First-principles data

* Mo (space group Im-3m), surface step with line direction [001] on the (110) plane, unreconstructed, one layer high, from the vicinal (210) surface with terraces 6.6 Å wide: RPBE on rescaled PBEsol geometries (remark: such dipoles came out smaller than the few measured ones) step dipole per period along the edge (positive values lower the work function) 0.273 D
* a shorted capacitor of polar (Pca21) Hf0.5Zr0.5O2 (111) between Ru(0001) electrodes, 6 cation planes thick, ordered alloy, hcp Ru strained to fit the film, abrupt single-domain model, polarization counted from cubic fluorite, with 1/2 O removed for each outermost cation at its top interface: PBEsol on r2SCAN+rVV10 geometries (remark: not checked against measurements) polarisation-induced change in mean electron barrier Δφn (both interfaces, up state minus down state) -0.12 eV, [E(P↑) − E(P↓)]/A -0.14 J m-2
* bond-breaking step that turns adsorbed CH3C(C)CH3 into adsorbed CH3C(C)CH2 plus hydrogen adatom on Al/Co-terminated CoAl(110): rev-vdW-DF2 dTS(C-H), breaking bond 1.58 Å, magnitude of the imaginary frequency at the transition state in the rigid-slab approximation 970 cm⁻¹, q_Bader(ads) at the TS -0.95 e, zero-point energy correction to the forward activation energy -0.19 eV
* InF2(H2O)–OIn(OH)2(H2O) in an aqueous environment, before any attack on the bond shown by the dash, its lowest tautomer has a proton moved: B3LYP-D4/C-PCM In-O bond distance (bond to the leaving group) 2.104 Å
* non-crystalline SiO2 with 1 mol of OH per 6 mol of Si (simulation cell Si36O75H6), reaction Si-O + H2O → Si-OH + H-O of one molecule with one Si-O bond, at one 1.64 Å bond picked for a low transition state, with the attacked Si bonded to 4 O, and the leaving O to 2 Si at an angle of 120° to the bond: rev-vdW-DF2 on r2SCAN+rVV10 geometries (remark: barely checked against measurements; the glass is a bond-switching model; probably about 0.2 eV too low, to judge by coupled cluster on molecules) E(TS) − E(free molecule) − E(empty glass) 0.42 eV, ΔE‡ relative to the molecule's lowest minimum beside the bond 0.92 eV
* the reaction CH3CH2CH2* → CH3CH2CH* + H* on Al-terminated θ-CuAl2(001): optB88-vdW//rev-vdW-DF2 (remark: the same calculation in rev-vdW-DF2 missed its lab check) forward barrier Ea,fwd, referenced to the adsorbed reactant 1.51 eV
* Cl-passivated Si0.75Ge0.25(001)-(2×1) strained to the Si lattice constant (−1.0%), reaction SiH4(g) + Cl* → H* + SiH3Cl(g) (exchange with a surface group; the two bonds swap partners) at a surface Si atom, 2.36 nm² cell: HSE06-D3(BJ)//r2SCAN+rVV10 (remark: not checked against measurements; includes a rearrangement after desorption; one random arrangement of the alloy) energy of desorption of the gaseous product 0.05 eV
* amorphous indium zinc oxide (In:Zn = 1:2 in atomic ratio) with interstitial hydrogen, mean over sites: HISS (remark: a learned potential made the glass; not checked against measurements; in r2SCAN it would probably ionise first at some sites; a larger cell would probably lower r2SCAN's barrier at some sites) lowest Em for one H jump from metal to metal, charge -1 0.77 eV